Computed values

formula, space group, method, remark, energy of formation [eV per atom]
ScAlGe, Cmcm, r2SCAN, -, -0.65
Ni2PtCoW2, #99, PBEsol, -, 0.00
ordered LuTe0.5S0.5, #166, PET-OMat-S (machine-learned potential), -, -1.51
MgCa, #62, r2SCAN, -, -0.03
CoRuWSi3, #25, PBEsol, -, -0.30
HfZr3TiO10, R3m, BEEF-vdW, doubtful: it includes the strain energy of another functional's geometry, -3.29
Pt7Fe2Mn5, #123, HSE06, not the ground state, -0.68
SnMg3Se2Te2, #123, mBEEF, doubtful: it includes the strain energy of another functional's geometry, -0.81
InNi2PdSb, #156, PET-OMat-S (machine-learned potential), -, -0.24
Cd3Mn9CN2, #164, PBEsol, -, -0.07
PtPd2Yb, #123, HSE06, -, -0.65
Co7Ag2Ru3, #156, r2SCAN, doubtful: it includes the strain energy of another functional's geometry, 0.25
Fe2MnSiGe, #6, r2SCAN, -, -0.10
Ag5F4Br, I4/m, LAK, doubtful: it includes the strain energy of another functional's geometry, -1.27
PbGeAs2, #43, HSE06, doubtful: it includes the strain energy of another functional's geometry, 0.05
Al2AgCuTe4, #1, vdW-DF3-opt1, doubtful: it includes the strain energy of another functional's geometry, -0.25